Calculated properties

| crystal | space group | functional | remark | E_f [eV atom⁻¹] |
|---|---|---|---|---|
| InGa2AlAs4 | R3m | MS2 | doubtful: it includes the strain energy of another functional's geometry | -0.4 |
| PdRuGe | P63/mmc | MS1 | - | -0.2 |